DFT results

Al$_{2}$ZnMg$_{3}$Ba$_{4}$ (Cm)
functional: PET-OMat-S (machine-learned potential)
polycrystalline shear modulus in the Voigt-Reuss-Hill approximation: 10.27 GPa
VRH Young's modulus: 26.30 GPa
frequency of the highest optical mode at Γ in the computed cell: 262.7 cm-1
Ba$_{2}$Zn$_{2}$Al–Ba$_{2}$Mg$_{2}$Al mixing energy (Immm endmembers as reference): 7.727 meV atom⁻¹
VRH Poisson's ratio: 0.280
longitudinal sound speed in the polycrystalline material: 3.065 km s⁻¹

PbCuGeAs$_{3}$ (P1)
functional: MACE-MPA-0 (machine-learned potential)
polycrystalline shear modulus in the Voigt-Reuss-Hill approximation: 14.47 GPa
VRH Young's modulus: 39.61 GPa
frequency of the highest optical mode at Γ in the computed cell: 235.5 cm-1
CuGe$_{2}$As$_{3}$–CuPb$_{2}$As$_{3}$ mixing energy (Cc endmembers as reference): 3.158 meV atom⁻¹
VRH Poisson's ratio: 0.369
longitudinal sound speed in the polycrystalline material: 3.346 km s⁻¹

HgMgSeTe (R3m)
functional: PET-OMAD-S (machine-learned potential)
polycrystalline shear modulus in the Voigt-Reuss-Hill approximation: 10.52 GPa
VRH Young's modulus: 29.06 GPa
c$_{11}$: 62.08 GPa
c$_{12}$: 36.72 GPa
c$_{13}$: 28.05 GPa
c$_{33}$: 57.23 GPa

SrBaPH (P6$_{3}$mc)
functional: PBEsol
polycrystalline shear modulus in the Voigt-Reuss-Hill approximation: 15.87 GPa
VRH Young's modulus: 41.13 GPa
c$_{11}$: 56.27 GPa
c$_{12}$: 31.96 GPa
c$_{13}$: 20.28 GPa

ordered Hf$_{0.5}$Zr$_{0.5}$O$_{2}$ (P2$_{1}$/m)
functional: PBEsol
polycrystalline shear modulus in the Voigt-Reuss-Hill approximation: 79.53 GPa
VRH Young's modulus: 206.6 GPa
VRH Poisson's ratio: 0.299
longitudinal sound speed in the polycrystalline material: 5.875 km s⁻¹
transverse acoustic velocity v$_{T}$ in polycrystalline form: 3.146 km s⁻¹

CoNi$_{2}$Ru$_{2}$ (Immm)
functional: PET-OMat-S (machine-learned potential)
polycrystalline shear modulus in the Voigt-Reuss-Hill approximation: 110.2 GPa
VRH Young's modulus: 284.1 GPa
VRH Poisson's ratio: 0.289
longitudinal sound speed in the polycrystalline material: 5.941 km s⁻¹
transverse acoustic velocity v$_{T}$ in polycrystalline form: 3.238 km s⁻¹
Debye characteristic temperature from elastic data: 470.3 K

potassium metagallate (P6$_{3}$/mmc)
functional: MACE-MPA-0 (machine-learned potential)
polycrystalline shear modulus in the Voigt-Reuss-Hill approximation: 53.28 GPa
VRH Young's modulus: 136.1 GPa
c$_{11}$: 181.9 GPa
c$_{12}$: 87.29 GPa
c$_{13}$: 39.62 GPa
c$_{33}$: 220.5 GPa

Cu$_{3}$Ru$_{5}$ (P$\bar{6}$m2)
functional: PET-OMAD-S (machine-learned potential)
polycrystalline shear modulus in the Voigt-Reuss-Hill approximation: 114.7 GPa
VRH Young's modulus: 295.4 GPa
c$_{11}$: 429.6 GPa
c$_{12}$: 159.1 GPa
c$_{13}$: 132.3 GPa
c$_{33}$: 390.2 GPa

AuAgLu$_{2}$Ba$_{2}$Se$_{2}$Te$_{4}$ (Amm2)
functional: PET-OMAD-S (machine-learned potential)
polycrystalline shear modulus in the Voigt-Reuss-Hill approximation: 20.18 GPa
VRH Young's modulus: 52.23 GPa
VRH Poisson's ratio: 0.294
longitudinal sound speed in the polycrystalline material: 2.989 km s⁻¹
transverse acoustic velocity v$_{T}$ in polycrystalline form: 1.615 km s⁻¹
Debye characteristic temperature from elastic data: 175.5 K

La$_{4}$N$_{3}$ (I4/mmm)
functional: SevenNet-0 (machine-learned potential)
polycrystalline shear modulus in the Voigt-Reuss-Hill approximation: 29.71 GPa
VRH Young's modulus: 80.18 GPa
c$_{11}$: 125.8 GPa
c$_{12}$: 77.04 GPa
c$_{13}$: 68.81 GPa
c$_{33}$: 119.2 GPa

InBNAs (Amm2)
functional: PET-OMat-S+D3(BJ) (machine-learned potential)
polycrystalline shear modulus in the Voigt-Reuss-Hill approximation: 18.78 GPa
VRH Young's modulus: 51.56 GPa
VRH Poisson's ratio: 0.373
longitudinal sound speed in the polycrystalline material: 4.510 km s⁻¹
transverse acoustic velocity v$_{T}$ in polycrystalline form: 2.030 km s⁻¹
Debye characteristic temperature from elastic data: 253.1 K

SrGeTa$_{2}$O$_{8}$ (C2/m)
functional: CHGNet 0.3.0 (machine-learned potential)
polycrystalline shear modulus in the Voigt-Reuss-Hill approximation: 16.23 GPa
VRH Young's modulus: 43.08 GPa
VRH Poisson's ratio: 0.327
longitudinal sound speed in the polycrystalline material: 3.318 km s⁻¹
transverse acoustic velocity v$_{T}$ in polycrystalline form: 1.683 km s⁻¹
Debye characteristic temperature from elastic data: 224.3 K